Simulation summary

With DFT-r2SCAN, we obtain for a slab model of the (311) surface of Sn₂Ir (approximately 8 Å thick, with Pb on the outermost Sn sites) a density of states within about 0.2 eV of the Fermi level of 0.597 states/eV per atom.
Calculations on a tetragonal RhRuHf₂(110) slab (P4/mmm) (thickness t = 4.5 Å) with DFT-PBEsol yield a density of states within about 0.2 eV of the Fermi level of 0.711 states/eV per atom.
With DFT-r2SCAN, we obtain for a tetragonal Cu₃TiHf(100) slab (P4/nmm) (thickness t = 9.5 Å) a density of states within about 0.2 eV of the Fermi level of 0.628 states/eV per atom.
Calculations on a monoclinic Pt₂BaAsSb(010) slab (P2₁/m) (thickness t = 9.3 Å) with DFT-r2SCAN (remark: doubtful: the cells may differ in a second way, such as a distortion that only some of them made, so their differences needn't come from the stated change) yield a density of states within about 0.2 eV of the Fermi level of 0.422 states/eV per atom.
With DFT-PBEsol, we obtain for a (001) film of Y6Ru5Ag (about 7 Å thick ({110} on the underlying cubic axes), with Fe for the outermost Ru) a density of states within about 0.2 eV of the Fermi level of 1.695 states/eV per atom, a spin polarisation near the Fermi level of -61.10 % and a largest spin moment on one atom of 2.349 μB.
With r²SCAN+SOC, we obtain for tetragonal Zn₂RuHf₃ (P4/mmm) a density of states within about 0.2 eV of the Fermi level of 0.282 states/eV per atom.
Calculations on a tetragonal In₂Ca₄O(001) slab (I4₁/amd) (thickness t = 6.8 Å) with DFT-r2SCAN (remark: doubtful) yield a density of states within about 0.2 eV of the Fermi level of 0.725 states/eV per atom.
Calculations on a (010) film of Hf5TaC6 (about 15 Å thick ({110} on the underlying cubic axes)) with DFT-r2SCAN yield a density of states within about 0.2 eV of the Fermi level of 0.249 states/eV per atom.
With DFT-HSE06, we obtain for a slab model of the (110) surface of Zr₄ScN₅ (thickness ≈ 10 Å, indexed as {210} in the underlying cubic cell) a density of states within about 0.2 eV of the Fermi level of 0.274 states/eV per atom.
Calculations on a tetragonal Zn₃Pd(100) slab (I4/mmm) (thickness t = 7.4 Å) with optB88-vdW yield a density of states within about 0.2 eV of the Fermi level of 0.291 states/eV per atom.
With optB88-vdW, we obtain for a tetragonal Pd₂YGe₂(100) slab (I4/mmm) (thickness t = 8.4 Å) a density of states within about 0.2 eV of the Fermi level of 0.605 states/eV per atom.
Calculations on Ti2NbAl3 (P-3m1) with DFT-PBEsol yield a density of states within about 0.2 eV of the Fermi level of 0.656 states/eV per atom.
Calculations on a slab model of the (110) surface of Al₂MnCr (approximately 10 Å thick, with Cd on the outermost Al sites) with WC yield a density of states within about 0.2 eV of the Fermi level of 0.604 states/eV per atom.
Calculations on the (001) surface of Zr2ZnN (Cmcm) (8.8 Å film) with DFT-r2SCAN yield a density of states within about 0.2 eV of the Fermi level of 0.587 states/eV per atom.
Calculations on the (110) surface of AgIn4 (I4/m) (9.8 Å film) with mTASK (remark: doubtful: the k-mesh, or the interpolation on it, may be too coarse) yield a density of states within about 0.2 eV of the Fermi level of 0.381 states/eV per atom.
With DFT-PBEsol, we obtain for a tetragonal Au₂Pd₅V(100) slab (I4/mmm) (thickness t = 3.9 Å) a density of states within about 0.2 eV of the Fermi level of 1.005 states/eV per atom.